Calculated properties

1. InGa2AlP4 (I-4): PET-OMat-S (machine-learned potential) E$_{form}$ -0.42 eV/atom
2. Ca5Sc3 (Cmmm): LDA (remark: doubtful: it includes the strain energy of another functional's geometry) E$_{form}$ 0.26 eV/atom